Computed values

Within r2SCAN+rVV10, C3H10CuO8 [P-1] is found to have an elastic stiffness C24 of 9.4 GPa, an elastic stiffness C25 of -1.8 GPa, an elastic stiffness C26 of -5.6 GPa, an elastic stiffness C34 of 2.0 GPa, an elastic stiffness C35 of 4.0 GPa and an elastic stiffness C36 of -4.4 GPa.
La₃LuCu₂O₈ [P4mm, #99] was studied in r2SCAN+U, where its 5d orbital population per La atom (occupied states) equals 1.2, its barycentre of the filled part of the La 5d band referenced to the valence band edge E_v equals -2.28 eV, its 4f orbital population per La atom (occupied states) equals 0.2, its barycentre of the filled part of the La 4f band referenced to the valence band edge E_v equals -1.23 eV, its 5d orbital population per Lu atom (occupied states) equals 1.2 and its barycentre of the filled part of the Lu 5d band referenced to the valence band edge E_v equals -2.39 eV.
Y₂Zr₃Zn₂ [R3m, #160] was studied in DFT-r2SCAN, where its shear modulus μ equals 39.5 GPa, its E-modulus equals 101 GPa, its ν equals 0.28, its mass per unit volume equals 6.04 g/cc, its bulk modulus equals 76.3 GPa and its Ranganathan–Ostoja-Starzewski anisotropy index equals 0.50.
V2PdPt [Cmmm] was studied in DFT-r2SCAN, where its electronic density of states at the Fermi level N(E_F) equals 0.91 per eV per atom.